Calculations on titanite-type CaGe2O5 [C2/c] (at 12 GPa) with DFT-PBEsol yield a CBM effective mass of 0.36 m₀.
With DFT-r2SCAN, we obtain for CuCd2GaS4 [Pmn2_1, No. 31] a CBM effective mass of 0.15 m₀.
With r²SCAN+rVV10, we obtain for Li2SrPH [Cmcm] a CBM effective mass of 0.83 m₀.
With DFT-PBEsol, we obtain for Ag2AlGaO4 [C2/m, No. 12] a CBM effective mass of 0.39 m₀.